Within PBEsol, a thin film exposing the (110) face of Al₂NiCo (thickness of about 8 Å, with substitution of the outermost Al by Si) (remark: doubtful) is found to have a net magnetic moment of 0.08 μB per atom.
Within PBE, the (100) surface of In4GaBi5 (I-4m2) (4.8 Å film) is found to have a calculated smallest direct gap of 0.527 eV.
Within SevenNet-0 (machine-learned potential), a (010)-oriented monoclinic AlGa₅As₆ surface (#8) (6.1 Å slab) is found to have a surface energy of 0.54 J/m².
Within PBEsol, Se(Sb) in cubic AgBa₂Sb (#225) (1 out of 8) is found to have a calculated gap between filled and empty levels of 0.000 eV.
a (101̄0)-oriented hexagonal AlInO₃ surface (#194) (8.5 Å slab) was studied in PBEsol, where its electron affinity equals 4.40 eV.
Within RPBE, the (001) surface plane of monoclinic chromous fluoride (CrF₂) (#14) (11.8 Å slab) (remark: doubtful: it includes the strain energy of another functional's geometry) is found to have a surface energy of 0.61 J/m².
Within PBEsol, Pb5S3SeTe (R3m) (remark: doubtful: the gap is so narrow that the bands may be inverted) is found to have a hole mass (harmonic mean over directions) of 0.107 m_e.
4Hc-tantalum(IV) selenide was studied in PBE+D3(BJ) (remark: doubtful), where its density of states within about 0.4 eV of the Fermi level equals 0.654 states/eV per atom.
a (112̄0)-oriented rhombohedral Cd₅SSe₂Te₂ surface (#160) (6.7 Å slab) was studied in PW91 (remark: doubtful: it includes the strain energy of another functional's geometry), where its surface energy equals 0.28 J/m².
Se(Sb) (site 2 of 2) in orthorhombic In₅Sb₄Bi (#44) (doped with 12.5% selenium) was studied in PBEsol, where its lattice constant a equals 4.637 Å, its lattice constant b equals 23.22 Å, its lattice constant c equals 6.540 Å, its mean distance from the doped site to its 4 nearest neighbours equals 2.784 Å and its change in volume per atom equals -0.284 %.
Within LDA, neutral V(O) (next to 1 Zr) in tetragonal lead zirconate titanate 50/50 (Pb₂ZrTiO₆) (#107) (supercell of 30 atoms) is found to have a calculated widest gap near the Fermi level of 1.084 eV and a calculated gap between filled and empty levels of 0.000 eV.
BaCl2 (P-62m) was studied in PBEsol, where its calculated band gap equals 4.41 eV.
A two-dimensional (2D) nanosheet of GeSi₃H (outermost H replaced by F) was studied in HSE06@PBE, where its calculated band gap equals 1.06 eV.
Within PBE, neutral Bᵢ in monoclinic zirconium trialuminide (ZrAl₃) (#12) (32-site supercell, μ_Al at the Al-rich limit) is found to have a formation energy of 1.52 eV.
monoclinic GaInS₃ (#9) was studied in PBEsol (remark: doubtful), where its hole mass (harmonic mean over directions) equals 0.642 m_e.
Within PBEsol, a neutral Si vacancy (site 3 of 4) in TiTaSi4 (Amm2) (30-atom cell) is found to have a density of states within about 0.4 eV of the Fermi level of 0.318 states/eV per atom.